## titanium tin oxide (Ti₆Sn₂O) (Fm3̄m, cubic), (111) surface plane, 4.8-Å-thick slab
BEEF-vdW results
calculated band gap: 0.00 eV

## Mg-Sc-Ni compound MgScNi, thin (001)-oriented layer, approximately 8 Å thick, indexed in the ordered unit cell, with In on the outermost Mg sites
DFT-PBEsol results
calculated band gap: 0.00 eV